AM05 gives CdZnTe2 (space group P-4m2) (uniaxial [110] strain of +2%) a calculated minimum direct energy gap of 0.845 eV.